We ran HSE on LaLi3Al2 [P6/mmm, No. 191] (+1% strain along the [11-20] axis, no transverse cell relaxation) and found that its strain energy is 0.102 meV per atom and its uniaxial stress (tension positive) is 0.073 GPa.
We ran MEAM (force field) on CrMn3Ni2 [Amm2, No. 38] ((001)-plane biaxial strain: +1.6%) and found that its strain energy is 3.954 meV per atom and its avg. in-plane stress (+ = tension) is 3.244 GPa.
We ran PET-OMAD-S (machine-learned potential) on Ga2Al4N3As3 [P3m1, No. 156] (under uniaxial strain of +0.8% in the [1-100] direction) and found that its strain energy is 0.256 meV per atom and its uniaxial stress (tension positive) is 0.608 GPa.
When Tl2MnSnTe4 [I-42m, No. 121] ((001)-plane biaxial strain: -1%) is calculated with MACE-MPA-0 (machine-learned potential), the strain energy is 0.766 meV per atom and the avg. in-plane stress (+ = tension) is -0.361 GPa.